First-principles data

CdLiBS3 (space group Cc) by r2SCAN+rVV10 -> average volume per atom 19.8 Å³/atom